DFT results

| Crystal | Functional | Remark | Activation barrier from the adsorbed reactant [eV] |
|---|---|---|---|
| bond scission of adsorbed CH3CHCHCH2 that gives CH2CHCHCH2* and H* on ruthenium (10-15) | optB88-vdW//rev-vdW-DF2 | the same calculation in rev-vdW-DF2 missed its lab check | 0.18 |